Within HSE06 on r²SCAN geometries, SiC [P63mc] (6H polytype, in shear on (0001) along [2-1-10], other stresses relaxed) (remark: on a coarse k-mesh that may miss the band edges) is found to have a band gap (at r2SCAN's highest stress) of 0.80 eV.
the reaction 5 MoOCl4(g) + 4 Si2Cl6(g) + 17 H2(g) → Mo5Si3(s) + 5 SiCl4(g) + 24 HCl(g) + 5 H2O(g) was studied in CCSD(T) with measured sublimation enthalpies and rev-vdW-DF2's formation energy of the solid, where its reaction enthalpy at 298 K equals -5.66 eV.